DFT results

Calculations on triclinic Mg3Ga2Se6 in P1 with G0W0 with spin-orbit coupling yield a calculated band-gap energy of 3.25 eV.